Simulation summary

We ran DFT-HSE06 on Al on Ga's site with added H near the interface of amorphous SiO2 on amorphous InGaZnO4 (0.3 Å into the amorphous InGaZnO4 from interface 1) (remark: one site in one model; shallow levels aren't counted) and found that its stable charge across the gap of amorphous InGaZnO4 is 1 e.